Calculated properties

According to r2SCAN+rVV10, Pd₂CoTe₆ (space group P3̄1m) has a ⟨V_Bader⟩(Co) of 12.1 Å³, a ⟨V_Bader⟩(Pd) of 18.4 Å³ and a ⟨V_Bader⟩(Te) of 27.6 Å³.